Simulation summary

[hybrid DFT (HSE06)] Ti_W+V_Se defect complex in free-standing 2H-WSe2 single layer: most stable charge with Fermi level in mid gap = -1 e, highest stable charge = 0.00 e, lowest stable charge = -2 e
[hybrid DFT (HSE06)] 4H-silicon carbide in P63mc, no. 186, defect pair of arsenic on the silicon site and a missing silicon atom (As_Si–v_Si), 4H polytype, charge -2, spin 1/2, on the quasi-cubic site of Si and the quasi-cubic site of Si, about C1 symmetry, nucleus: As with 4 C at 1.81 to 1.96 Å, part of the defect, 4.87 Å from the atom with the most spin (remark: the isotropic part lacks core polarization; in a test radical the isotropic part was over 25% off the all-electron value): isotropic ⁷⁵As hyperfine coupling a = 3.06 MHz, axial ⁷⁵As hyperfine coupling b (A∥ = a + 2b) = 0.72 MHz
[ωB97M(2)//PBE0-D3(BJ)] the gas-phase reaction Ir(hfac)(cod) → Ir(cod) + hfac, cod: 1,5-cyclooctadiene, hfac: hexafluoroacetylacetonato (remark: not checked against measurements): bond dissociation enthalpy at 298 K = 544.6 kJ/mol
[DFT (r2SCAN)] amorphous In-Zn-O with In:Zn = 1:3, Zn atom (bonded to 5 O at 1.97 to 2.17 Å), non-defective cell, melt-quench realization 1 (remark: such values missed their lab check; a learned potential made the glass): quadrupole coupling C_Q of ⁶⁷Zn = 13.9 MHz, field-gradient asymmetry η = 0.22
[r2SCAN+rVV10] hexagonal wurtzite Al0.75Sc0.25N with a cation-site Si fraction of 8.33% and an anion-site C fraction of 8.33%, zero stress, one Al32Sc12Si4C4N44 special quasirandom structure (SQS): mean Born effective charge of Al (perpendicular to c) = 2.60 e, mean Born effective charge of Al (along c) = 2.74 e, mean Born effective charge of Si (perpendicular to c) = 3.01 e, mean Born effective charge of Si (along c) = 3.07 e, mean Born effective charge of Sc (perpendicular to c) = 3.07 e, mean Born effective charge of Sc (along c) = 3.34 e
[RPBE//r2SCAN+rVV10] β-ZrF4(100) plus one ZrF4 formula unit, reaction Zr(NH3)* + NH3(g) → Zr(NH3)2* at the added Zr atom (originally bonded to 6 F), surface unit cell of 1.54 nm² (remark: not checked against measurements): reaction energy of the ligand's uptake = -0.81 eV
[DFT (PBEsol)] rutile cell of 8 TiO2 formula units in which silicon replaces 1 of the titanium atoms, (001)-oriented film under +2% biaxial strain, space group C2, axes of the ideal rutile cell with a ≤ b (remark: not checked against measurements; functionals disagree on how polar it is; undoped rutile TiO2 comes out much too soft; includes local shifts around the defects): mean polar displacement of Ti along a = 0.002 Å, mean polar displacement of Ti along b = 0.002 Å, mean polar displacement of Ti along c = 0.000 Å
[transition-state theory on rev-vdW-DF2//r2SCAN+rVV10] SiO2 (amorphous, 4.1 surface F per nm²), reaction F* + MoCl5 → Cl* + MoFCl4, surface cell area 1.45 nm², p = 10 Pa (remark: this method missed its lab check on sticking probabilities; one patch of a glass that a learned potential made; the slab has a lower form): Arrhenius activation energy of the reaction from the adsorbed state (250 °C) = 1.07 eV, log10 of the rate constant of the reaction from the adsorbed state in s⁻¹ (250 °C) = 1.7, log10 of the reverse rate constant in s⁻¹ (250 °C) = 8.1, log10 of the reaction probability per collision (250 °C) = -11.5
[transition-state theory on r2SCAN+rVV10] SiBCN (amorphous, 8 at% H, model formula Si28B24N54C8H10), one Kr atom, one cell's bottleneck, ring composition 3 Si, 4 B, 1 C, 6 N, center 1.44 Å from the nearest unperturbed host atom, shortest guest–host distance 2.46 Å (Kr–H) (remark: not checked against measurements; the glass is a bond-switching model; bonds of the glass change; may hold only below about 10^5 Pa; uncertain by an order of magnitude or more; a real film may be far more permeable): log10 of the permeability in mol/(m s Pa) (that cell's, dilute gas, 25 °C) = -71.8
[DFT (r2SCAN)] Zn+Ta co-substituted AlN in the zinc blende structure (cation site fractions: Zn 4.17%, Ta 2.08%), zero stress, one Al45Zn2TaN48 special quasirandom structure (SQS) (remark: not checked against measurements): lattice constant a = 4.390 Å
[r2SCAN+rVV10//rev-vdW-DF2] the reaction Rh(CH3C(O)CC(CH3)O)* → Rh* + CH3C(O)CC(CH3)O* on Al/Rh-terminated RhAl(110) (remark: the same calculation in rev-vdW-DF2 missed its lab check): activation barrier from the adsorbed reactant = 0.21 eV
[CCSD(T)//ωB97X-D3(BJ)] the gas-phase dissociative ionization e⁻ + Al(GeH3)Cl2 → Al(GeH3)Cl⁺ + Cl + 2 e⁻ (remark: not checked against measurements): thermochemical threshold energy at 0 K = 11.80 eV
[PBE0-D3(BJ)] gaseous Zr(MeCp)I3: shortest Zr-C distance (centre to ligand) = 2.468 Å, longest Zr-C distance (centre to ligand) = 2.492 Å, Zr-I distance (centre to ligand) = 2.724 Å, intrinsic atomic orbital charge on the central Zr = 0.97 e, Bader charge on the central Zr = 2.01 e
[DFT (LDA)] perovskite BaTiO3 with 1 Si for Ti in 8 formula units, stress-free, space group R3m, pseudocubic axes a ≤ b ≤ c (remark: not checked against measurements; functionals give different space groups): lattice constant a = 3.922 Å, lattice constant b = 3.922 Å, lattice constant c = 3.922 Å, volume per formula unit = 60.32 Å³, mean bond angle at the anions that join octahedra = 175.2 degrees
[DFT (LDA)] polar orthorhombic HfO2 containing Si on 12.5% of the cation sites in a planar arrangement, adjacent cation planes normal to the a axis being filled in turn, no applied stress or strain, modeled with a Hf28Si4O64 cell (remark: not checked against measurements): Hill bulk modulus = 227 GPa, Hill shear modulus = 107 GPa
[hybrid DFT (HSE06)] B1 magnesium oxide, interstitial hydrogen (H_i), most favourable atomic arrangement for each defect charge (remark: not checked against measurements): change in formation energy at a hydrostatic volume change of -1.5% (charge +1, Fermi level at the valence band top) = 75 meV, change in formation energy at a hydrostatic volume change of +1.5% (charge +1, Fermi level at the valence band top) = -74 meV, change in formation energy at -2% biaxial strain in the (001) plane in the most favourable orientation (charge +1, Fermi level at the valence band top) = 174 meV, change in formation energy at +2% biaxial strain in the (001) plane in the most favourable orientation (charge +1, Fermi level at the valence band top) = -122 meV, change in formation energy at -1% strain under uniaxial stress along [110] in the most favourable orientation (charge +1, Fermi level at the valence band top) = 45 meV, change in formation energy at +1% strain under uniaxial stress along [110] in the most favourable orientation (charge +1, Fermi level at the valence band top) = -10 meV